Task: estimate the SevenNet-0 (machine-learned potential) result for the Co$_\text{Mn}$ defect in Y$_3$Mn$_2$Ni$_7$ (#12) (1-in-6 replacement).
Answer: substitution energy -0.16 eV

Q: What does r2SCAN-L give for Pd substituting for Cd in Cu2CdGeTe4 (I-42m) (1 in 4) (remark: doubtful: it includes the strain energy of another functional's geometry)?
A: The substitution energy is 0.79 eV.